First-principles data

With DFT (r2SCAN), we obtain for the Sn_Al-V_Al complex in AlAs (aluminum arsenide) (lowest-energy state along the hop path) (remark: a rival form or path lies close; not checked against measurements) a relaxation volume (charge -2, Fermi level at the valence band top) of -1.9 Å³ and a relaxation volume (charge -2, Fermi level at the conduction band bottom) of 4.4 Å³.

Calculations on the S_O-Na_i complex in α-quartz silica (lowest-energy configuration for each charge state) with DFT (r2SCAN) (remark: depends on the cell's size; not checked against measurements) yield a relaxation volume (charge -1, Fermi level at the valence band top) of 43.0 Å³, a relaxation volume (charge -1, Fermi level at the conduction band bottom) of 28.1 Å³, a slope of the formation energy with tensile biaxial strain in the (001) plane (charge -1, Fermi level at the valence band top) of -157 meV/%, a slope of the formation energy with tensile strain under uniaxial stress along [100] (charge -1, Fermi level at the valence band top, minimum over orientations) of -102 meV/% and a slope of the formation energy with tensile strain under uniaxial stress along [100] (charge -1, Fermi level at the valence band top, maximum over orientations) of -34 meV/%.

Calculations on Cr_i in theta-alumina (lowest-energy state along the hop path) with DFT (PBEsol) (remark: a rival form or path lies close; not checked against measurements) yield a relaxation volume (charge 0) of 17.0 Å³.

Calculations on Sb on Ga's site in zinc-blende GaP (space group F-43m) (in its lowest form at each charge) with DD-r²SCAN (remark: not checked against measurements) yield a relaxation volume (charge +2, Fermi level at the valence band top) of 13.6 Å³, a relaxation volume (charge +2, Fermi level at the conduction band bottom) of 7.9 Å³, a slope of the formation energy with tensile biaxial strain in the (001) plane (charge +2, Fermi level at the valence band top) of -88 meV/% and a slope of the formation energy with tensile strain under uniaxial stress along [110] (charge +2, Fermi level at the valence band top) of -43 meV/%.